First-principles data

YIr2PdB in P4/mmm / r2SCAN / L* value 77 / CIE a* -2 / CIELAB yellow-blue coordinate b* 2 / C* 3
cubic Laves phase YIr2 / r2SCAN / unscreened intraband plasma energy 2.64 eV / lowest plasmon energy 12.67 eV / −ε′/ε″ (633 nm) 0.17 / solar absorptance of an opaque sample 34 % / visible transmittance T_vis at a film thickness of 10 nm 13 % / average interband ε₂ between 800 and 2500 nm 61
Ca2Ni4ZnSn3 in P-4m2, No. 115 / r2SCAN / width of the photon-energy range with hyperbolic dispersion 0.00 eV / average interband ε₂ between 800 and 2500 nm 30
CoPd2 in C2/m, No. 12 / r2SCAN / 46 component of the elastic stiffness tensor in Voigt notation 8.4 GPa